Simulation summary

Q: What does r²SCAN give for Mg4TaNbN6 (space group Cm, #8) ((100) biaxial strain, ε = +0.8%)?
A: The elastic strain energy is 0.968 meV/atom and the ⟨σ_∥⟩ (tension positive) is 1.472 GPa.

Task: estimate the HSE06+D3(BJ) result for Al2ZrN2 (space group R-3m, #166).
Answer: volume 11.1 Å3/atom

Q: What does GGA-PBEsol give for BaCa2P2 (space group P-3m1, #164)?
A: The Voigt–Reuss–Hill shear modulus is 23.32 GPa, the Hill Young's modulus E_H is 59.18 GPa, the elastic stiffness coefficient c11 is 74.17 GPa, the elastic stiffness coefficient c12 is 34.55 GPa and the elastic stiffness coefficient c13 is 29.48 GPa.

Q: What does BEEF-vdW give for AuPt3 (space group I4/mmm, #139)?
A: The volume is 16.5 Å3/atom.